Computed values

r2SCAN gives the 22 non-hydroxyl O atoms (those within 4 Å of the defect) at an O vacancy holding two H (charge +2; as one H on metal and a hydroxyl; the missing O was bonded to 2 In, 1 Ga and 1 Zn; nearest metals Ga at 1.9 Å, Zn at 2.1 Å, In at 2.3 Å, In at 2.5 Å and Zn at 3.3 Å) in non-crystalline InGaZnO4 formed by cooling at 3 kelvin per picosecond (remark: not checked against measurements; a learned potential made the glass; without the cell's charged background, about 0.2 eV higher per unit of positive charge) an average initial-state O 1s BE shift vs. the same atoms in the defect-free cell of 0.21 eV.